DFT results

aluminium nitride, (Zr_Al + Ge_Al) complex, charge -1, spin 1/2, about Cs symmetry, nucleus: Al with 4 N at 1.87 to 1.90 Å, 3.01 Å from the atom with the most spin, mean of 2 alike by DD-PBE0 on HSE06 geometries => ²⁷Al nuclear quadrupole coupling constant (NQCC) -2.80 MHz, ∫(ρ↑ − ρ↓) dV over the atom's Voronoi cell 0.028 electrons
alpha-aluminium oxide in R3̄c, (Zn_Al + N_O) complex, charge -1, spin 1/2, about C1 symmetry, nucleus: Al with 1 N at 1.86 Å and 5 O at 1.86 to 2.01 Å, 1.86 Å from the atom with the most spin by HSE => ²⁷Al nuclear quadrupole coupling constant (NQCC) -9.17 MHz, asymmetry parameter η 0.28, ∫(ρ↑ − ρ↓) dV over the atom's Voronoi cell 0.000 electrons, net s-electron spin within the atom's projector augmented-wave sphere -0.004 electrons, p-orbital spin population in the atom's PAW sphere -0.004 electrons, Nd↑ − Nd↓ in the atom's PAW sphere 0.002 electrons